Q: What does HSE12s give for CoPS [Pmn21]?
A: The computed direct band gap is 2.090 eV and the m$_h$* (harmonic average over directions) is 0.333 mₑ.

Q: What does PBEsol give for Ag2ZnSiS4 [Pmn21] (+1% biaxial strain in the (001) plane) (remark: without LO-TO splitting)?
A: The highest phonon wavenumber at q = 0 (without LO–TO splitting) is 514 cm^-1.